With r2SCAN+rVV10, we obtain for Mg2AlSbN4 in I-4 a volume per atom of 13 A^3/atom.
Calculations on Ni3MgO7 in #148 (temperature: 300, mass of: Mg, mass: 6.0) with Boltzmann equation in r2SCAN, with Mg's mass set to 6 yield a wave-like tunneling fraction of the lattice thermal conductivity at room temperature from the Boltzmann transport equation in r2SCAN with the mass of one element altered of 1.04 %, a four-phonon scattering fraction for heat-carrying modes at room temperature from the Boltzmann transport equation with r2SCAN and an altered atomic mass for one element of 2.4 %, a Λ50 at room temperature (phonon BTE, r2SCAN, mass of one element changed) of 162.6 nm, a lattice thermal conductivity along the a axis at room temperature from the Boltzmann transport equation in r2SCAN with the atomic mass of one element changed of 69.40 W/mK, a κL along b at room temperature (r2SCAN, phonon BTE, modified mass for one element) of 69.40 W/mK and a c-axis lattice thermal conductivity at room temperature from the Boltzmann transport equation in r2SCAN with the atomic mass of one element altered of 8.95 W/mK.
With r2SCAN meta-GGA, we obtain for vanadium(II) oxide in #57 a B0 of 189 GPa.
Calculations on Hf4SbN4Br2 in R-3m with r2SCAN+rVV10 yield a modulus of rigidity of 31 GPa and a Young's modulus E of 83 GPa.
With r2SCAN meta-GGA, we obtain for CrLaOS2 in #62 a net spin moment of 0.6 Bohr magnetons per atom.
With r2SCAN meta-GGA, we obtain for Ti2ZnMgO6 in #146 a crystal density of 4.55 g/cc, a decomposition energy ΔEd (compound minus competing phases) of 4 meV atom⁻¹ and a cohesive energy of 5.91 eV/atom.
Calculations on Pb4SrSe5 in #87 with HSE06 hybrid DFT yield a calculated min. direct gap of 1.54 eV.
With r2SCAN meta-GGA, we obtain for the (0001) AlSi7C7N surface in #160 (remark: may be polar) a surface formation energy of 3.7 J/m^2.
With r2SCAN+rVV10, we obtain for Mn2LuPbTe8 in #38 a plasma energy (minimum over polarisation directions) of 0.19 eV, a median-to-maximum ratio of the plasma frequencies along the three principal axes of 0.99, a total solar absorptance of a smooth, flat surface of 50 %, a daylight transmittance at a film thickness of 10 nm of 52 %, a plasmonic quality factor −ε1/ε2 at 633 nm of 0.00 and an optical reflectance for 633 nm light of 25 %.
With DFT (PBEsol), we obtain for TiZr in #51 a product of bulk resistivity and electron mean free path of 12.5 10⁻¹⁶ Ω m², a product of bulk resistivity and mean free path along the most favourable axis of 12.1 10⁻¹⁶ Ω m², a resistivity times electron mean free path along the axis where the product is largest of 13.2 10⁻¹⁶ Ω m² and a spin polarization of the current (negative for minority spin) of 0.00 %.
Calculations on Ti2BiNaO2F8 in #5 with r2SCANh yield a calculated Eg of 4.6 eV.
With r2SCAN+rVV10, we obtain for Tl3TaTe4 in I-43m a calculated Kane energy EP of the lowest direct interband transition of 0.00 eV.
With r2SCAN meta-GGA, we obtain for Ti2InN in P63/mmc a ρ(300 K) of 34 μΩ·cm.
Calculations on Se3S in #152 (temperature: 600, bands: hse06, carriers: holes, doping: 19) with r2SCAN's bands fitted to HSE06's (with spin-orbit coupling) yield a band-gap energy of the bands employed, from HSE06 with spin-orbit coupling (SOC) of 1.89 eV.
Calculations on magnesium wolframate in #2 with r2SCAN meta-GGA yield a crystal density of 4.52 g/cc, a decomposition energy ΔEd (compound minus competing phases) of 64 meV atom⁻¹ and a cohesive energy of 6.10 eV/atom. When MgWO4 (P2/c) is measured, the density is 6841 kg/m³.
Calculations on BiTlO2 in #13 with HSE06 with spin-orbit coupling yield a HSE06 spin-splitting energy ΔE at the CBM of 0.000 meV, a bandgap calculated using HSE06 with SOC of 1.78 eV, a HSE06 spin splitting at the valence band maximum of 0.000 meV, a HSE06 k-linear spin-splitting coefficient at the VBM of 0.00 eV Å, a coefficient of the k-linear term in the conduction-band-edge spin splitting calculated with HSE06 of 0.00 eV Å and a HSE06 lowest direct band gap minus fundamental band gap, both including spin–orbit coupling of 0.16 eV.
Calculations on the (01-12) InBiS2 surface in #164 with r2SCAN+rVV10 yield an ionisation energy of 4.3 eV.
With r2SCAN+rVV10, we obtain for ThK2S3 in #12 a net spin moment of 0.0 Bohr magnetons per atom.
With strained cells' levels (r2SCAN, without spin-orbit coupling), we obtain for Sc2Y2Te3Se2S2 in #10 a valence-band deformation potential of 2.9 eV.
Calculations on SmAl2C2 in P63/mmc with r2SCAN meta-GGA yield a B0 of 151 GPa.
With DFT (PBEsol), we obtain for Al2NiNb5 in #140 a volume per atom of 16 A^3/atom.
With r2SCAN+rVV10, we obtain for InZnAsTe in #160 (temperature: 300) a lattice thermal conductivity along the c axis at room temperature (BTE, r2SCAN) of 10.93 W/mK and a relative increase in κph at room temperature with all elements monoisotopic (r²SCAN including dispersion forces) of 1.6 %.
Calculations on HfIrAs in F-43m (temperature: 300) with Boltzmann equation in PET-MAD, on a structure that the potential relaxed and DFT didn't yield a relative coherence contribution to the lattice thermal conductivity at room temperature (BTE, machine-learned potential) of 0.55 %, a MLIP-BTE ratio of four-phonon to total scattering for heat-conducting modes at room temperature of 3.6 %, a phonon mean free path at 50% cumulative lattice thermal conductivity at room temperature (BTE, machine-learning potential) of 53.8 nm, a lattice thermal conductivity κa at room temperature (Boltzmann transport, ML potential) of 10.96 W/mK, a κL along b at room temperature (BTE, MLIP) of 10.96 W/mK and a lattice thermal conductivity along the c axis at room temperature (BTE, MLIP) of 10.96 W/mK.
Calculations on the (331) GaZnTa4C surface in #216 with r2SCAN meta-GGA yield a surface formation energy of 2.6 J/m^2.
With r2SCAN meta-GGA, we obtain for ScTiCN in R3m a heat of formation of -1.4 eV/atom.
With r2SCAN meta-GGA, we obtain for Ce3N4 in #220 (NM calculation) a volume per atom of 15 A^3/atom.
Calculations on Ta4Ca3N8 in #166 with r2SCAN meta-GGA yield a volume per atom of 13 A^3/atom.
With r2SCAN, with independent particles, we obtain for Sc2Os3Si in P63/mmc an extinction coefficient κ of the film at a wavelength of 365 nm of 2.88 and a n_film(365 nm) of 2.64.
With r2SCAN meta-GGA, we obtain for Zn2MgO3 in #156 a modulus of rigidity of 44 GPa and a Young's modulus E of 120 GPa.
Calculations on trifluorosulfonium tetrafluoroborate in #82 with HSE06+D3 yield a calculated Eg of 7.7 eV.
With r2SCAN meta-GGA, we obtain for Al22Cu10Li29Na3 in #217 a net spin moment of 0.0 Bohr magnetons per atom.
Calculations on Be3YO3F3 in #146 with HSE06 hybrid DFT yield a calculated Eg of 7.1 eV.